crystal & system & theory & remark & magnitude of the difference between its faces' vacuum levels [eV] \\
\hline
a free-standing (010) film of 6 cation layers cut from monoclinic (P21/c) HfO2 & with 2 H2O taken up on each face per 26 Å² cell & LDA on r2SCAN+rVV10 geometries & not checked against measurements; sensitive to the arrangement of H & 0.00 \\
free-standing (010) slab of monoclinic (P21/c) Hf0.5Zr0.5O2 with 6 cation layers & Hf and Zr in alternate planes, with 4 H2O taken up on each face per 27 Å² cell & LDA on r2SCAN+rVV10 geometries & not checked against measurements; some molecules are loosely bound and turn easily; sensitive to the arrangement of H & 1.21 \\
free-standing ZrO2 slab (parent phase: tetragonal P42/nmc, orientation: (100), cation layers: 8) & indexed on a 3.6 × 3.6 × 5.2 Å cell, with 2 H2O taken up on each face per 37 Å² cell & r2SCAN+rVV10 & not checked against measurements; sensitive to the arrangement of H & 0.00 \\